Computed values

According to r2SCAN, an O atom (bonded to 2 In and 1 Ga; 2.68 Å from the defect) at an O vacancy (charge 0; the missing O was bonded to 2 In and 1 Ga; nearest metals In at 2.4 Å, In at 2.5 Å, Ga at 3.1 Å, Ga at 3.4 Å and In at 3.5 Å) in a-InGaZnO4 at a low density of 5.24 g/cm³ (remark: not checked against measurements; a learned potential made the glass; with the core hole its sign may differ) has an initial-state O 1s binding-energy shift (relative to its element's mean in the defect-free film) of 0.25 eV and an initial-state O 1s binding-energy shift (relative to the same atom without the defect) of 0.47 eV.